According to PBEsol+DMFT, the (10-10) surface of Ca2RhZn3 [P63/mmc] (4.6 Å film) has a long-time d-shell moment in the paramagnet (maximum over sites) of 0.019 Bohr magnetons, a largest instantaneous d-electron local moment of 0.947 Bohr magnetons and an effective mass enhancement of 1.022.

According to PBEsol+DMFT, CoPd2Cu3Sn2 [Pmmm, orthorhombic] has a long-time d-shell moment in the paramagnet (maximum over sites) of 0.929 Bohr magnetons, a largest instantaneous d-electron local moment of 1.572 Bohr magnetons and an effective mass enhancement of 1.961.

According to PBEsol+DMFT, a substitutional Ge impurity at the Si site (next to 6 Fe, 1 Mn and 6 Si) in MnFe3Si4 [R3, rhombohedral] (on 1 of 16 sublattice sites) has a long-time d-shell moment in the paramagnet (maximum over sites) of 0.567 Bohr magnetons and a largest instantaneous d-electron local moment of 1.893 Bohr magnetons.

At the PBEsol+DMFT level, a neutral O vacancy (next to 2 Fe) in LiSr4Fe3O12 [Im-3m, cubic] (40 atoms per supercell) shows a long-time d-shell moment in the paramagnet (maximum over sites) of 3.286 Bohr magnetons and a largest instantaneous d-electron local moment of 3.497 Bohr magnetons.

According to PBEsol+DMFT, Cd substituting for In (site 1 of 2) in CrAu12In3 [P4/mmm] (1 in 6) has a long-time d-shell moment in the paramagnet (maximum over sites) of 4.524 Bohr magnetons and a largest instantaneous d-electron local moment of 4.581 Bohr magnetons.

According to PBEsol+DMFT, CuZn2WO6 [P1, triclinic] has a long-time d-shell moment in the paramagnet (maximum over sites) of 0.839 Bohr magnetons and a largest instantaneous d-electron local moment of 0.937 Bohr magnetons.

According to PBEsol+DMFT, a neutral Ni vacancy (next to 4 Fe, 4 Ni and 4 Pt) in Fe2Pt3Ni3 [I4122, tetragonal] (32 atoms per supercell) has a long-time d-shell moment in the paramagnet (maximum over sites) of 2.773 Bohr magnetons and a largest instantaneous d-electron local moment of 2.944 Bohr magnetons.

At the PBEsol+DMFT level, TiMnFeAl [F-43m, cubic] shows a long-time d-shell moment in the paramagnet (maximum over sites) of 1.655 Bohr magnetons, a largest instantaneous d-electron local moment of 2.388 Bohr magnetons and an effective mass enhancement of 2.548.

According to PBEsol+DMFT, rutile VO2 has a long-time d-shell moment in the paramagnet (maximum over sites) of 0.645 Bohr magnetons and a largest instantaneous d-electron local moment of 1.573 Bohr magnetons.

According to PBEsol+DMFT, a substitutional Fe impurity at the Ni site in Mg4NiO5 [C2/m, monoclinic] (on 1 of 5 sublattice sites) has a long-time d-shell moment in the paramagnet (maximum over sites) of 3.840 Bohr magnetons and a largest instantaneous d-electron local moment of 3.859 Bohr magnetons.

According to PBEsol+DMFT, NiCuTe [F-43m] has a long-time d-shell moment in the paramagnet (maximum over sites) of 0.056 Bohr magnetons, a largest instantaneous d-electron local moment of 0.922 Bohr magnetons and an effective mass enhancement of 1.190.

According to PBEsol+DMFT, a slab cut parallel to the (101) plane of CoIn2 (roughly 8 angstroms thick) has a long-time d-shell moment in the paramagnet (maximum over sites) of 0.375 Bohr magnetons, a largest instantaneous d-electron local moment of 1.448 Bohr magnetons and an effective mass enhancement of 1.506.

According to PBEsol+DMFT, a substitutional Mn impurity at the Fe site (site 2 of 2) in CaFe2BiO6 [R3, rhombohedral] (on 1 of 8 sublattice sites) has a long-time d-shell moment in the paramagnet (maximum over sites) of 4.327 Bohr magnetons and a largest instantaneous d-electron local moment of 4.407 Bohr magnetons.

At the PBEsol+DMFT level, a substitutional Al impurity at the Ti site in TiSnS2Se2 [P-3m1, trigonal] (on 1 of 4 sublattice sites) shows a long-time d-shell moment in the paramagnet (maximum over sites) of 0.000 Bohr magnetons and a largest instantaneous d-electron local moment of 1.370 Bohr magnetons.

At the PBEsol+DMFT level, Sc2Co2Si [Immm, orthorhombic] shows a long-time d-shell moment in the paramagnet (maximum over sites) of 0.142 Bohr magnetons, a largest instantaneous d-electron local moment of 1.391 Bohr magnetons and an effective mass enhancement of 1.207.

According to PBEsol+DMFT, Fe2Pt3Ni4 [C2/m] has a long-time d-shell moment in the paramagnet (maximum over sites) of 2.662 Bohr magnetons and a largest instantaneous d-electron local moment of 2.865 Bohr magnetons.